Computed values

| formula | symmetry | case | method | remark | result |
|---|---|---|---|---|---|
| pseudowollastonite-type strontium metasilicate | - | -1.5% biaxial strain in the (010) plane, other dimensions held | r²SCAN | - | energy relative to the unstrained cell 4.905 meV/atom; mean in-plane stress, positive in tension -3.245 GPa |
| Mo2InGaO8 | Imm2 | +3% shear strain between [001] and [010] | MACE-MPA-0 (machine-learned potential) | - | energy relative to the unstrained cell 2.777 meV/atom; shear stress 2.494 GPa |
| lead magnesium selenide (Pb3MgSe4) | #166 | +1.5% uniaxial strain along [1-100], other dimensions held | GGA-PBEsol | - | energy relative to the unstrained cell 1.526 meV/atom; uniaxial stress, positive in tension 1.255 GPa |
| GeS2 (germanium disulfide) | #137 | +1% uniaxial strain along [001] | r2SCAN+D3(BJ) | - | energy relative to the unstrained cell 0.171 meV/atom; uniaxial stress, positive in tension 0.243 GPa |
| Ge3Sn3Si2 | #8 | +1.5% biaxial strain in the (001) plane | r²SCAN | - | energy relative to the unstrained cell 3.806 meV/atom; mean in-plane stress, positive in tension 1.609 GPa |
| Na2BaSrB2O6 | #8 | +1% biaxial strain in the (100) plane | r²SCAN | - | energy relative to the unstrained cell 0.987 meV/atom; mean in-plane stress, positive in tension 1.403 GPa |
| SnGeS3 | - | two-dimensional crystal, +3% biaxial strain in its plane | GGA-PBEsol | - | energy relative to the unstrained cell 5.784 meV/atom; mean in-plane stress, positive in tension 0.939 N/m |
| lanthanum lutetium tantalum oxide (LaLu2TaO7) | #63 | -0.75% biaxial strain in the (001) plane | SevenNet-0+D3(BJ) (machine-learned potential) | - | energy relative to the unstrained cell 1.366 meV/atom; mean in-plane stress, positive in tension -2.216 GPa |
| Cu-Au-Sn compound CuAuSn8 | #21 | -0.8% biaxial strain in the (010) plane | r²SCAN | - | energy relative to the unstrained cell 1.103 meV/atom; mean in-plane stress, positive in tension -0.871 GPa |
| antiperovskite Sc3InN | Pm-3m | +0.5% uniaxial strain along [001] | MACE-MPA-0 (machine-learned potential) | - | energy relative to the unstrained cell 0.201 meV/atom; uniaxial stress, positive in tension 0.723 GPa |
| plutonium oxide (PuO) | #166 | +0.8% uniaxial strain along [1-100] | MACE-MPA-0 (machine-learned potential) | doubtful | energy relative to the unstrained cell 0.462 meV/atom; uniaxial stress, positive in tension 1.224 GPa |
| Cs2HgSe2 | C2/m | +1.2% biaxial strain in the (001) plane | SevenNet-l3i5 (machine-learned potential) | doubtful | energy relative to the unstrained cell 1.031 meV/atom; mean in-plane stress, positive in tension 0.280 GPa |
| barium tin titanium oxide (Ba2SnTiO6) | #225 | -4.5% uniaxial strain along [110] | r²SCAN | - | energy relative to the unstrained cell 25.45 meV/atom; uniaxial stress, positive in tension -13.45 GPa |
| zirconium tantalum niobium germanide (Zr2TaNbGe2) | #71 | -1.2% biaxial strain in the (001) plane | PET-OMAD-S (machine-learned potential) | - | energy relative to the unstrained cell 4.719 meV/atom; mean in-plane stress, positive in tension -3.519 GPa |
| FePt2Ni | P4/mmm | +2.25% shear strain between [110] and [001] | EAM (force field) | - | energy relative to the unstrained cell 1.753 meV/atom; shear stress 1.963 GPa |
| C2Cl4N3P | #63 | +1.5% biaxial strain in the (010) plane | r2SCAN+D3(BJ) | - | energy relative to the unstrained cell 0.498 meV/atom; mean in-plane stress, positive in tension 0.253 GPa |
| InAl7N2P6 | #25 | +1.2% uniaxial strain along [010] | r²SCAN | - | energy relative to the unstrained cell 1.223 meV/atom; uniaxial stress, positive in tension 1.819 GPa |
| Ti-Rh compound TiRh7 | #225 | +2% biaxial strain in the (110) plane, other dimensions held | HSE | - | energy relative to the unstrained cell 21.26 meV/atom; mean in-plane stress, positive in tension 11.82 GPa |
| Mg-Sc-Ti-Ni compound MgScTi4Ni6 | #139 | -0.8% uniaxial strain along [110] | MACE-MPA-0 (machine-learned potential) | - | energy relative to the unstrained cell 0.208 meV/atom; uniaxial stress, positive in tension -0.576 GPa |
| Mo2O3 (molybdenum(III) oxide) | #167 | +2% uniaxial strain along [11-20] | PET-MAD-S 1.6 (machine-learned potential) | - | energy relative to the unstrained cell 3.121 meV/atom; uniaxial stress, positive in tension 4.666 GPa |
| Hf2Zr3N4 | P-3m1 | +3% biaxial strain in the (0001) plane | GGA-PBEsol | - | energy relative to the unstrained cell 26.81 meV/atom; mean in-plane stress, positive in tension 10.21 GPa |
| Te2SeSO8 | #8 | -2.4% uniaxial strain along [100], other dimensions held | MACE-MPA-0 (machine-learned potential) | - | energy relative to the unstrained cell 2.226 meV/atom; uniaxial stress, positive in tension -1.862 GPa |
| Ag2CuAl5 | Cmmm | -0.75% biaxial strain in the (010) plane | EAM (force field) | - | energy relative to the unstrained cell 0.662 meV/atom; mean in-plane stress, positive in tension -0.883 GPa |
| MgZnSSe | #160 | +1% biaxial strain in the (10-10) plane | AM05 | - | energy relative to the unstrained cell 1.276 meV/atom; mean in-plane stress, positive in tension 0.888 GPa |